r²SCAN on HSE06 geometries run on InGaZnO4 (space group P2/m), vanadium-on-Ga substitution, Ga and Zn ordered in rows, charge 0, spin 1, about Cs symmetry, nucleus: O with 1 V at 1.89 Å, 2 Zn at 1.98 Å and 1 Ga at 2.15 Å, 1.89 Å from the atom with the most spin (remark: in a test radical the isotropic part was over 25% off the all-electron value) finished: ¹⁷O hyperfine coupling (A_xx + A_yy + A_zz)/3 = 1.52 MHz, ¹⁷O dipolar hyperfine coupling T (A∥ = a_iso + 2T) = -2.15 MHz